| compound | space group | case | functional | result |
|---|---|---|---|---|
| TiSiC$_2$ | R3m, No. 160 | (0001) plane strained biaxially by +2%, remaining dimensions unchanged | r²SCAN | lowest optical phonon at the zone centre (negative if imaginary) 188.6 cm⁻¹; mean electronic relative permittivity 11.52; long-wavelength refractive index (mean over directions) 3.394 |
| α-quartz SiO$_2$ | P3$_2$21, No. 154 | under uniaxial strain of +1% in the [1$\bar{1}$00] direction | GGA-PBE | lowest optical phonon at the zone centre (negative if imaginary) 108.6 cm⁻¹ |
| Si$_3$Ge$_2$Sn | P3m1, No. 156 | - | GFN1-xTB (tight binding) | lowest optical phonon at the zone centre (negative if imaginary) 37.93 cm⁻¹ |
| SrCaPI | Pmm2 | - | GGA-PBEsol | lowest optical phonon at the zone centre (negative if imaginary) 32.59 cm⁻¹ |